Calculated properties

Within HSE, Tc replacing Al in α-Al₂O₃ (charge state -1, total spin 1/2, approximate point group C3) is found to have a net spin magnetization summed over all Al sites of 0.02 electrons, a net spin magnetization summed over all O sites of 0.16 electrons and a net spin magnetization summed over all Tc sites of 0.82 electrons.

Within HSE, the Ge-Li pair (Ge_Al–Li_Al) in wurtzite AlN (q = 0, S = 1/2, approximate Cs symmetry) is found to have a net spin magnetization summed over all Al sites of 0.00 electrons, a net spin magnetization summed over all Ge sites of 0.00 electrons, a net spin magnetization summed over all Li sites of 0.02 electrons and a net spin magnetization summed over all N sites of 0.98 electrons.